First-principles data

Task: estimate the ωB97X-D3(BJ) result for gaseous MnCp(CO)2(CNMe)⁺ (doublet, cation of: dicarbonyl(cyclopentadienyl)(methyl isocyanide)manganese).
Answer: Hirshfeld spin per CO 0.00 and Hirshfeld spin population on the methyl isocyanide ligand 0.06